DFT results

Cd3MgS3Se (P3m1), (0001) biaxial strain, ε = +1.2% by r²SCAN+D4 -> calculated minimum vertical band gap 1.576 eV
AlF4Ga3Se4 (P3m1) by DD-RSH-CAM -> calculated minimum vertical band gap 4.448 eV